According to r2SCAN+rVV10, KGe2Cl6 in C2/m has a V/N of 28.4 Å^3/atom.
According to r2SCAN, SrBiPaO2 in I4mm has a mean atoms-in-molecules (AIM) charge on Sr of 1.50 e, a mean atoms-in-molecules (AIM) charge on Bi of -1.29 e, a mean atoms-in-molecules (AIM) charge on Pa of 2.43 e and a mean atoms-in-molecules (AIM) charge on O of -1.32 e.
At the r2SCAN level, Pd8In2Bi in C2/m shows a N(EF) with SOC of 0.48 per eV per atom.
According to r2SCAN, Ba3BiRh2O9 in P-3m1 has a mean atoms-in-molecules (AIM) charge on Ba of 1.60 e, a mean atoms-in-molecules (AIM) charge on Bi of 2.08 e, a mean atoms-in-molecules (AIM) charge on Rh of 1.67 e and a mean atoms-in-molecules (AIM) charge on O of -1.14 e.
According to r2SCAN, ordered HfCoIrIn0.5Ga0.5 in P-4m2 has an E_form of -0.63 eV atom⁻¹.
According to r2SCAN+rVV10, AgSb2Te3 in Immm has a V/N of 28.8 Å^3/atom.
According to r2SCAN, Sr2MnAs2 in Ibam has a mean atomic spin moment of manganese including its induced spin density of 4.74 Bohr magnetons.
At the r2SCAN + spin-orbit coupling level, Ba(OH)I·4H2O in P-1 shows a valence-band spin splitting of 0.00 meV, a valence-band spin-splitting constant of 0.00 eV Å, a spin splitting of the conduction band of 0.00 meV and a conduction-band spin-splitting coefficient α of 0.00 eV Å.
At the r2SCAN level, orthorhombic perovskite CuSeO3 shows a ⟨V_Bader⟩(Cu) of 10.0 Å³, a ⟨V_Bader⟩(Se) of 12.6 Å³ and a ⟨V_Bader⟩(O) of 12.1 Å³.
At the r2SCAN level, Sr3Pd2Si4 in C2/m shows a V/N of 23.4 Å^3/atom.
At the r2SCAN level, Ba2AgIn2 in C2/m shows a reflectivity for light of wavelength 450 nm of 47 %, a reflectivity for light of wavelength 550 nm of 45 %, a reflectivity for light of wavelength 633 nm of 50 % and a reflectivity for light of wavelength 650 nm of 51 %.
According to r2SCAN, MgW4Ir5 in P4/mmm has a reflectivity for light of wavelength 450 nm of 57 %, a reflectivity for light of wavelength 550 nm of 58 %, a reflectivity for light of wavelength 633 nm of 58 % and a reflectivity for light of wavelength 650 nm of 58 %.
At the r2SCAN level, Al2TeS4 in I4/m shows a C16 of 1.0 GPa.
According to r2SCAN, FrBO2 in R-3c has a mean atoms-in-molecules (AIM) charge on Fr of 0.89 e, a mean atoms-in-molecules (AIM) charge on B of 2.40 e and a mean atoms-in-molecules (AIM) charge on O of -1.64 e.
According to r2SCAN shifted to the HSE06 gap, BaNb2O6 in Pbam has a refractive index at 589 nm for light polarized along a of 2.14, a real part of the refractive index for E ∥ b at 589 nm of 2.18 and a RI at 589 nm (along c) of 2.31.
According to r2SCAN, BaBe2(BO3)F3 in P6_3 has a dE_g/dP of 83.3 meV/GPa, a calculated volume deformation potential of the band gap aV of -4.59 eV, a calculated derivative of the smallest direct gap with respect to ln V of -4.59 eV and an inverse volume compressibility of 55.1 GPa.
At the r2SCAN level, Li6PS5At in Cc shows an EFG tensor eigenvalue Vzz for P of 0.25 ×10²¹ V/m², a P-site field-gradient asymmetry parameter of 0.64, an EFG tensor eigenvalue Vzz for At of -3.57 ×10²¹ V/m² and an At-site field-gradient asymmetry parameter of 0.82.
According to r2SCAN+rVV10, CsTe4Se2 in P1 has a calculated band gap of 0.86 eV.
At the r2SCAN level, Sr2NiPt4Sb3 in P-4m2 shows a V/N of 22.0 Å^3/atom.
At the r2SCAN level, La2Ir4CuSi3 in P-4m2 shows an interband ε2 averaged over 800–2500 nm of 30.
At the r2SCAN level, Ag6Zn4Al in Cmcm shows an electronic density of states at the Fermi level N(EF) of 0.22 per eV per atom.
According to r2SCAN, AuNbS2 in P-6m2 has a calculated band gap of 0.00 eV.
According to r2SCAN, Ag9Zn2Ga in P4/mmm has a reflectivity for light of wavelength 450 nm of 81 %, a reflectivity for light of wavelength 550 nm of 84 %, a reflectivity for light of wavelength 633 nm of 86 % and a reflectivity for light of wavelength 650 nm of 87 %.
At the r2SCAN+U level, RbVF4 in C2/c shows a Rb 4p PDOS per atom integrated over occupied states of 6.0, an occupied Rb 4p band center relative to the valence band maximum of -10.18 eV, a V 3d PDOS per atom integrated over occupied states of 2.9, an occupied V 3d band center relative to the valence band maximum of -2.49 eV, a F 2p PDOS per atom integrated over occupied states of 5.7 and an occupied F 2p band center relative to the valence band maximum of -4.83 eV.
According to r2SCAN, ScPt5Al2 in I4/mmm has an imaginary part of the dielectric constant due to interband transitions at 3 eV of 21 and an imaginary part of the dielectric constant due to interband transitions at 5 eV of 8.3.
According to r2SCAN, HfTiMo14 in Cmmm has a reflectivity for light of wavelength 450 nm of 58 %, a reflectivity for light of wavelength 550 nm of 60 %, a reflectivity for light of wavelength 633 nm of 62 % and a reflectivity for light of wavelength 650 nm of 62 %.
At the r2SCAN level, Ca2PdAu3 in Pmm2 shows an EFG tensor eigenvalue Vzz for Pd of 3.43 ×10²¹ V/m², a Pd-site field-gradient asymmetry parameter of 0.04, a Pd quadrupolar coupling magnitude of 54.7 MHz and a highest nuclear quadrupole resonance frequency of palladium of 16.4 MHz.
According to r2SCAN+rVV10, C18H22CuN4O8 in P-1 has a Nv at 300 K of 4.2e+20 cm⁻³, a splitting between the top valence band and the next same-spin band of 0.83 eV and a splitting between the highest spin-up and highest spin-down valence states of 0.66 eV.
According to r2SCAN, Ca2(Se2O5)(SeO3) in P-1 has an electron effective mass m* of 2.30 mₑ.
According to r2SCAN, Y2Pd2Ga3 in C2/m has an electronic density of states at the Fermi level N(EF) of 0.49 per eV per atom.
According to r2SCAN, Sc2MnGa3 in P63/mmc has a net magnetization of 0.24 T and a spin polarization at EF of -28 %.
At the r2SCAN level, RaZnPH in P3m1 shows a valence-band separation Ev1 − Ev2 of 0.00 eV.